With HSE06, we obtain for O-site As in rutile tin(IV) oxide (space group P4₂/mnm) (remark: an unsure finite-size correction; the host's gap may be too narrow; not checked against measurements) an ε(5+/3+) − Ev of 1.93 eV.
With r2SCAN, we obtain for a complex of O-site N and Zn-site Mg in monoclinic InGaZnO₄ (indium gallium zinc oxide) (space group P2/m) (cation-ordered structure, O site coordinated by 2 Ga + 2 Zn, average distance 1.99 Å, total magnetic moment 2 μB for q = +3 and 1 μB for q = +2, metastable configuration for q = +3) (remark: one charge is never the lowest (negative U); the pair isn't bound at some charges; one charge would lose its carrier to a band; such energies were too low in their lab check) a vertical transition energy for radiative electron capture, initial charge state +3 of 0.58 eV and a vertical photoionisation energy for hole release from charge state +3 of 1.21 eV.
Calculations on an O atom (bonded to 4 In at 2.07 to 2.37 Å) in a-InGaZnO (In:Ga:Zn = 10:1:1) (non-defective cell, melt-quench realization 5) with r²SCAN with semicore states (remark: such values missed their lab check; a learned potential made the glass) yield a ¹⁷O NMR quadrupolar coupling parameter C_Q of 1.97 MHz.
With r2SCAN, we obtain for Zn₂SnO₄ (P₄₁₂₂) with 3.12% of the Zn atoms replaced by In (7.7×10²⁰ cm⁻³) (neutral charge state, periodic dopant images, 6 O nearest neighbours, cell held at the pristine r2SCAN lattice, site symmetry 2) (remark: not checked against measurements; another form is close in energy, and other methods may prefer it) a relative change in lattice parameter c on relaxing the cell of 0.324 %, a lattice strain perpendicular to the c axis upon cell relaxation of 0.295 %, a linear lattice strain per unit dopant concentration of 3.95 Å³ and a calculated strain-only band gap change ΔEg on doping of -0.038 eV.
With r2SCAN, we obtain for a complex of a vacant O site and Al-site La in sapphire (aluminium oxide) (most stable configuration of each charge state) (remark: the supercell may bias an open shell's anisotropy; not checked against measurements) a P_min (q = +1, EF at VBM), lowest principal value of the elastic dipole tensor Pij (P > 0 for expansion) of 20.1 eV, an elastic dipole tensor, middle principal component, q = +1, EF at VBM, positive if the defect expands the lattice of 21.1 eV and a largest principal value of the elastic dipole tensor in charge state +1 with the Fermi level at the VBM (positive for lattice expansion) of 26.7 eV.
With HSE06, we obtain for Hf-site Fe in hafnon (hafnium(IV) silicate) (charge -1, spin 5/2, about D2d symmetry, nucleus: O with 1 Si at 1.62 Å, 1 Fe at 2.07 Å and 1 Hf at 2.23 Å, 2.07 Å from the atom with the most spin, mean of 4 alike) (remark: the sign means little, as η is near 1) an electric quadrupole interaction constant eQV_zz/h of O-17 of 3.26 MHz and a quadrupole asymmetry parameter of 0.95.
Calculations on W substituting for Cu at the (211) twin boundary in θ-CuAl2 (one solute atom per 0.74 nm²) with RPBE (remark: not checked against measurements; may depend strongly on the coverage) yield an effect of solute on work of separation, per solute atom, Rice-Wang (positive = cohesion-enhancing, negative = embrittling), without solute rearrangement to other surface sites of 0.33 eV.
With PBEsol, we obtain for Ce-doped antipolar orthorhombic Pbca ZrO₂ with 6.25% of the cation sites occupied by Ce (in-plane lattice fixed to the polar phase's (001) plane at +3% biaxial strain, most stable orientation of this phase, one Zr₃₀Ce₂O₆₄ special quasirandom structure) (remark: not checked against measurements) an energy above the polar Pca2_1 film of -14.4 meV per formula unit.
Calculations on an O atom (bonded to 2 In and 1 Ga; 3.37 Å from the defect) at an O vacancy holding one H (charge -1; as H on metal; the missing O was bonded to 2 In and 2 Ga; nearest metals In at 1.8 Å, Ga at 2.0 Å, In at 2.1 Å, Ga at 2.5 Å and Ga at 3.7 Å) in a-In-Ga-O (cation ratio In:Ga = 1:2) with r2SCAN (remark: not checked against measurements; a learned potential made the glass; metals trap two of the electrons, and in HSE06 such forms are almost never as stable as charge +1; without the cell's charged background, about 0.2 eV higher per unit of positive charge; with the core hole its sign may differ) yield an O 1s XPS binding energy shift (initial-state approximation) referenced to the mean of all O sites in the defect-free film of 0.04 eV and an initial-state ΔBE(O 1s) vs. the same atom without the defect of -0.31 eV.
With HISS, we obtain for an O vacancy with added H near the interface of amorphous HfO2 on amorphous In2O3 (5.4 Å into the amorphous HfO2 from interface 1) (remark: one site in one model; the defect moves or rebonds away from this site; a lower structure may be missing; the passivant doesn't stay bonded at the defect; includes a wider rearrangement of the stack; not checked against measurements) a defect passivation energy, H₂ molecule reference, mid-gap Fermi level of amorphous In₂O₃ (negative = energy released) of -2.12 eV.
Calculations on the reaction HI* → H* + I* on Ru(0001) precovered with 0.6 cymene per nm² (1.59 nm² cell, cymene: p-cymene) with rev-vdW-DF2 (remark: this method missed its lab check on clean surfaces' barriers; an adsorbed state may be short-lived; the path may rise further; only an estimate, as no saddle converged) yield an activation barrier relative to the adsorbed reactant of 0.25 eV.
With r²SCAN molecular dynamics, we obtain for one impact of a neutral 50 eV Ar atom on hydroxylated monoclinic HfO2(-111), with 2.3 terminal OH, 2.3 bridging OH and 2.3 H2O per nm² (incident along the normal, aimed at a point 0.1 Å from the highest Hf atom, on a line that passes 1.78 Å from O 1.0 Å below the top and 0.10 Å from Hf 2.1 Å below the top, slab at 0 K) (remark: the pseudopotentials make the closest collision's repulsion too high; the total energy wasn't well conserved; one trajectory, not a mean) a kinetic energy of the retained atoms at the end of the 420 fs run of 8.75 eV, a potential-energy increase ΔEp in the final frame, at 420 fs of 12.55 eV and an energy dissipated by the damping representing the surrounding solid by the end of the 420 fs run of 8.90 eV.
Calculations on a complex of a vacant Al site and Al-site Si in AlN (aluminium nitride) (charge +1, spin 3/2, about C1 symmetry, nucleus: Al with 4 N at 1.86 to 1.92 Å, 4.6 Å from the atom with the most spin) with PBEsol on HSE06 geometries (remark: the ground state is unsure) yield an e²qQ/h of ²⁷Al of -4.82 MHz and a local spin population from Voronoi analysis of 0.000 electrons.
With PBEsol, we obtain for the band of the antisymmetric Si-C stretch of CH3 bonded to Si (mixed with the rock of CH3 bonded to Si; one mode per cell) at the reacting site before the step O-SiMe3* + MgCp2 → O-Mg(C5H5)* + Si(C5H5)Me3 (earlier: SiMe3(NMe2) binds at O-H and loses NMe2 as HNMe2) on α-cristobalite SiO₂(101) surface with 4.9 single silanol groups per nm² (A_cell = 1.6 nm²) a d_avg of the bonds involved in the stretching mode of 1.865 Å.
Calculations on oxygen vacancy near the a-La₂O₃/a-SiO₂ interface (4-coordinated site (all La) in amorphous La₂O₃, 6.1 Å away from interface 1) with HSE06 (remark: one site in one model; the glass itself may hold the carrier; includes a wider rearrangement of the stack; this method missed its lab check) yield a thermodynamic transition level ε(0/-1) relative to the valence band maximum of amorphous La₂O₃ of 3.94 eV, a (0/-1) charge transition level below the CBM of amorphous La₂O₃ of 0.78 eV, a thermodynamic transition level ε(0/-1) relative to the valence band maximum of amorphous SiO₂ of 6.10 eV and a (0/-1) charge transition level below the CBM of amorphous SiO₂ of 1.37 eV.
With HSE06 on r²SCAN geometries, we obtain for an O atom (bonded to 2 In and 1 Ga; to 2 In and 2 Ga without the defect; 2.41 Å from the defect) at an O vacancy (charge 0; the missing O was bonded to 1 In and 2 Ga; nearest metals Ga at 1.6 Å, In at 1.7 Å, Ga at 2.2 Å, Zn at 2.9 Å and In at 3.1 Å) in a-InGaZnO (In:Ga:Zn = 2:3:1) (remark: such values missed their lab check; a learned potential made the glass; the sign means little, as η is near 1) a ¹⁷O NMR quadrupolar coupling parameter C_Q of -4.92 MHz.